DFT results

At the SOGGA level, WAg$_2$Ni intermetallic (space group Pmmm) shows a V/N of 15 A^3/atom.
According to LDA, GeSb$_2$Se$_4$ (space group R$\bar{3}$m) has a lowest ω$_{opt}$(Γ) (< 0 if imaginary) of 44.22 cm^-1.